Calculated properties

According to PBEsol + Boltzmann transport, bcc-Mo(100) + 1 Si adatom/cell (159 Å² surface cell) (remark: the same calculation in r2SCAN missed its lab check; the bare face reconstructs in this cell) has a 1 - p (0 for a specular surface) of 0.719, a thickness-normalized surface resistivity contribution, Δρ·t per surface, thick film of 8.81 μΩ cm nm, a diffuse scattering cross-section per defect, σ<sub>diff</sub> of 15.4 Å² and a defect contribution to resistivity times film thickness, relative to the clean surface and normalized to 1 defect/nm² of 1.88 μΩ cm nm.
According to r2SCAN + Boltzmann transport, fcc Ir(111) with one adsorbed S atom per cell (102 Å² surface cell) (remark: this method missed its lab check) has a 1 - p (0 for a specular surface) of 0.717, a thickness-normalized surface resistivity contribution, Δρ·t per surface, thick film of 4.20 μΩ cm nm, a diffuse scattering cross-section per defect, σ<sub>diff</sub> of 21.6 Å² and a defect contribution to resistivity times film thickness, relative to the clean surface and normalized to 1 defect/nm² of 1.27 μΩ cm nm.